Task: estimate the DFT (PBE) result for Pb₂SSe (R3̄m).
Answer: unit-cell parameter a 4.321 angstrom, lattice parameter c 21.17 angstrom, ρ 7.644 g/cm^3, mean nearest-neighbour distance 3.037 angstrom and shortest interatomic distance d_min 3.017 angstrom

Task: estimate the PBE+D4 result for the B1 AlN (001) surface (4.0 Å thick) (remark: doubtful: it includes the strain energy of another functional's geometry).
Answer: E_surf 1.96 J/m2

Q: What does PET-OMAD-S (machine-learned potential) give for the ZnTl₂GeSe₄ (100) surface (I4̄2m) (4.0 Å thick)?
A: The E_surf is 0.24 J/m2.

Q: What does DFT (LDA) give for HgZnSeTe (P3m1)?
A: The heat of formation is -0.22 eV/atom.

Q: What does DFT (r2SCAN) give for Sn₃In (I4/mmm)?
A: The volume is 27.0 Å³/atom.

Task: estimate the DFT (PBEsol) result for MoSiC₂ (P6₃mc).
Answer: lowest optical phonon frequency at Γ (imaginary shown as negative) 75.28 cm-1

Task: estimate the DFT (r2SCAN) result for a neutral Al interstitial in wurtzite AlAs (P63mc) (36-atom cell, As-rich) (remark: doubtful: it includes the strain energy of another functional's geometry).
Answer: defect formation enthalpy ΔHf 4.98 eV

Q: What does WC give for the Cu₂Co (0001) surface (P3̄m1) (6.3 Å thick)?
A: The magnetic moment per atom is 0.53 Bohr magnetons per atom.

Task: estimate the DFT (LDA) result for a (001)-oriented film of Co₃Fe (approx. thickness: 8 Å, orientation: {111} (parent cubic basis), substitution: Cu for outermost Fe).
Answer: work function 5.29 eV

When HfSrO3 (monoclinic) is measured, the formation enthalpy is -1783.6 kJ/mol (298 K).
Task: estimate the MS2 result for HfSrO₃ (Imma) (remark: doubtful: it includes the strain energy of another functional's geometry).
Answer: heat of formation -3.55 eV/atom

Q: What does DFT (PBEsol) give for CaBaF₄ (R3̄m)?
A: The unit-cell parameter a is 4.136 angstrom, the lattice parameter c is 20.00 angstrom, the ρ is 4.261 g/cm^3, the mean nearest-neighbour distance is 2.411 angstrom and the shortest interatomic distance d_min is 2.304 angstrom.

Task: estimate the DFT (LDA) result for a neutral Mo-on-Te antisite defect (Mo_Te) (site 2 of 4) in Mo₃WTe₈ (Pmm2) (24 atoms per supercell, pure elements as reference) (remark: doubtful: it includes the strain energy of another functional's geometry).
Answer: defect formation enthalpy ΔHf 4.49 eV

Task: estimate the DFT (r2SCAN) result for the B20 AlPt (001) surface (P2₁3) (4.9 Å thick).
Answer: work function 4.76 eV

Task: estimate the DFT (PBEsol) result for the Ga₃In₃Sb₂As₄ (010) surface (Cm) (19.2 Å thick).
Answer: electron affinity (EA) 4.27 eV

Q: What does MACE-MPA-0 (machine-learned potential) give for a Cu-for-Pb substitution (Cu_Pb) in PbF₂ (Immm) (+1.6% biaxial strain in the (110) plane, 1/8 doping)?
A: The substitution energy is 3.39 eV.

Task: estimate the PBE+D3(BJ) result for a neutral S-on-Se antisite defect (S_Se) in MoTiS₂Se₂ (P6̄m2) (24 atoms per supercell, pure elements as reference).
Answer: defect formation enthalpy ΔHf -0.45 eV

Q: What does DFT (PBEsol) give for a neutral Ge monovacancy (V_Ge) in Si₃Ge₃N₈ (R3) (28-site supercell)?
A: The theoretical largest eigenvalue gap in the neighborhood of the Fermi level is 2.333 eV and the theoretical energy separation between the highest filled and lowest empty states is 0.000 eV.

Q: What does DFT (PBEsol) give for the NbTiSi₄ (100) surface (Pmma) (7.1 Å thick)?
A: The density of states N(E) averaged over approximately EF ± 0.2 eV is 0.451 states/eV per atom.

Task: estimate the DFT (PBE) result for the ferroelectric orthorhombic HfO₂ (100) surface (10.4 Å thick).
Answer: IP 7.18 eV

Task: estimate the PET-MAD-S 1.6 (machine-learned potential) result for the wurtzite MgTe (112̄0) surface (P6₃mc) (13.7 Å thick).
Answer: E_surf 0.34 J/m2

Q: What does PET-OMat-S (machine-learned potential) give for a neutral Ru monovacancy (V_Ru) in HgRu₂Si (P4/mmm) (32 atoms per supercell, pure elements as reference)?
A: The defect formation enthalpy ΔHf is 0.46 eV.

Task: estimate the DFT (LDA) result for an Al-for-Ga substitution (Al_Ga) in GaN (Cmc2₁) (+1.2% biaxial strain in the (112̄0) plane, 1/16 doping).
Answer: unit-cell parameter a 3.124 angstrom, b-axis lattice constant 5.531 angstrom, lattice parameter c 5.206 angstrom, ⟨dNN⟩ (dopant site, 4-fold coordination) 1.898 angstrom and atomic volume change ΔΩ/Ω0 -0.269 %

Task: estimate the DFT (r2SCAN) result for a neutral Zn monovacancy (V_Zn) in ZnK₄P₂ (R3̄m) (28-site supercell).
Answer: theoretical largest eigenvalue gap in the neighborhood of the Fermi level 0.998 eV and theoretical energy separation between the highest filled and lowest empty states 0.234 eV

Q: What does hybrid DFT (HSE06) give for the TiGeO₄ (001) surface (I4₁/a) (7.7 Å thick)?
A: The electron affinity (EA) is 4.25 eV.